Simulation summary

We ran r2SCAN on the (100) facet of Cu$_{2}$AlBS$_{4}$ [I$\bar{4}$, tetragonal] (7.6 Å thick film) and found that its surface energy per unit area is 1.2 J/m².
We ran HSE03 on a titanium atom occupying a tantalum lattice site (site 1 of 2) in Ta$_{4}$Cr$_{3}$C$_{7}$ [R3, rhombohedral] (site fraction 1/8) and found that its density of electronic states g(E) within roughly 0.4 eV on either side of the Fermi level is 0.148 states/eV per atom, its spin polarization near the Fermi level is 0.28 %, its net spin magnetization integrated over the cell is 16.02 μ_B and its largest local spin magnetic moment μ$_{spin}$ is 2.540 μ_B.
We ran r2SCAN on the (001) facet of CdAs$_{2}$ (cadmium diarsenide) [P4$_{1}$2$_{1}$2, tetragonal] (15.5 Å thick film) and found that its VBM depth below vacuum is 4.8 eV.
We ran HSE06 on the (001) facet of HfGeO$_{4}$ (hafnium germanate) [P2$_{1}$2$_{1}$2, orthorhombic] (11.0 Å thick film) and found that its theoretical minimum vertical band gap is 3.407 eV.
When PdCuAgAu$_{5}$ [C2/c, monoclinic] is calculated with PBEsol (remark: doubtful: it relaxed to a cell whose proportions differ from the given one's by over 8%), the E$_{form}$ is -0.1 eV/atom.
We ran r2SCAN on Ni substituting for Pd in Pd2B [Pnnm] (6.25% Ni) and found that its density of electronic states g(E) within roughly 0.4 eV on either side of the Fermi level is 0.261 states/eV per atom.
When a neutral interstitial hydrogen atom in PbTi$_{2}$SnO$_{6}$ [Amm2, orthorhombic] (30 atoms per supercell) is calculated with N12 (remark: doubtful), the net spin magnetization integrated over the cell is 0.001 μ_B and the largest local spin magnetic moment μ$_{spin}$ is 0.000 μ_B.
When a gold atom occupying a platinum lattice site (12-fold site) in CoPt$_{2}$ [P$\bar{6}$2m, hexagonal] (site fraction 1/18) is calculated with PBEsol+DMFT, the largest screened d-shell local moment in the paramagnetic phase is 1.589 μ_B and the largest equal-time local magnetic moment of any d shell is 1.921 μ_B.
When Sc$_{3}$CuO [Cmcm, orthorhombic] is calculated with r2SCAN, the lattice constant a is 3.288 angstrom, the length of lattice vector b is 11.28 angstrom and the cell parameter along the c axis is 8.657 angstrom.
We ran vdW-DF3-opt2 on the (110) facet of Sc$_{2}$PdAg [Fm$\bar{3}$m, cubic] (7.0 Å thick film) and found that its electron work function is 3.7 eV.
We ran r2SCAN on a neutral vacant aluminum site in L12 PuAl$_{3}$ (32-atom cell, Pu-rich growth conditions) (remark: doubtful: it includes the strain energy of another functional's geometry) and found that its defect formation energy is 1.0 eV.
When Zr$_{2}$Sn [I4/mcm, tetragonal] is calculated with HSE06, the density of electronic states g(E) within roughly 0.2 eV on either side of the Fermi level is 0.298 states/eV per atom.
We ran GW (G0W0@r²SCAN) on a neutral vacant tellurium site (site 2 of 6) in Cd$_{3}$HgZn$_{2}$Te$_{6}$ [P1, triclinic] (36 atoms per supercell) and found that its theoretical width of the largest electronic gap close to E$_{F}$ is 1.705 eV and its theoretical E$_{gap}$ (HOMO-LUMO) is 1.705 eV.
When the (001) facet of NaCuF$_{3}$ (sodium copper trifluoride) [Pnma, orthorhombic] (8.1 Å thick film) is calculated with HSE06 (remark: doubtful: the cells may differ in a second way, such as a distortion that only some of them made, so their differences needn't come from the stated change), the theoretical band-gap energy is 4.0 eV.
We ran PBEsol on the (0001) facet of ZrTi$_{2}$Ni$_{9}$ [R$\bar{3}$m, rhombohedral] (12.5 Å thick film) and found that its density of electronic states g(E) within roughly 0.2 eV on either side of the Fermi level is 0.605 states/eV per atom.
We ran r2SCAN on a zinc atom occupying a gallium lattice site (next to 2 As and 2 Bi) in Ga$_{4}$As$_{3}$Bi [C2, monoclinic] (site fraction 1/24) and found that its lattice constant a is 8.289 angstrom, its length of lattice vector b is 11.80 angstrom, its cell parameter along the c axis is 4.069 angstrom, its avg. dopant–NN distance (4 neighbors) is 2.529 angstrom and its ΔV$_{atom}$/V$_{atom}$ is -0.370 %.